Simulation summary

crystal, symmetry, expt., method, calculated band gap [eV]
cubic BaPuO₃, -, -, HSE06, 3.48
FeCo, P-3m1, "FeCo (phase not stated): band gap 0 eV (metallic, no gap)", r2SCAN, 0.00
CsBe₂Cl₅, "C2, monoclinic", -, HSE06, 7.38
Ca2NpN3, C2/m, -, HSE06, 1.90
BaTa₄S₈, "P1̄, triclinic", -, r2SCAN+rVV10, 0.00
CsNa₂BiBr₆, "R3, rhombohedral", -, HSE06, 4.39
C₆H₁₄N₂O₂Si, "P1̄, triclinic", -, HSE06, 5.93
U₂CmO₆, "Cc, monoclinic", -, r2SCAN+U, 0.59